First-principles data

formula; symmetry; case; theory; density [g/cm³]; volume change from the perfect crystal with as many sites (uncertain by 0.5 points or more) [%]
Al₂Cu; I4/mcm, No. 140; randomly placed Si atoms on Al sites, 6.2 defects per 100 lattice sites, i.e. 9% of the Al sublattice; DFT-PBEsol; 4.55; -1.0